DFT results

Task: estimate the HSE result for the Na_Ga defect in wurtzite GaN (charge 0, spin 1, about Cs symmetry, nucleus: Ga with 4 N at 1.93 to 1.94 Å, 1.94 Å from the atom with the most spin, mean of 2 alike, the higher in isotropic coupling's size of 2 such).
Answer: nuclear quadrupole coupling constant (NQCC) of gallium-69 14.4 MHz, η 0.37, N↑ − N↓ in the atom's Voronoi cell -0.007 electrons, local s-channel spin population (PAW-sphere projection) -0.006 electrons, p-projected spin magnetization within the atom's PAW sphere -0.011 electrons and atomic d spin population ρd (PAW sphere) 0.009 electrons